We ran DFT (PBEsol) on hexagonal Ca4Ta2O9 (P63/m) and found that its me* is 1.27 m_e.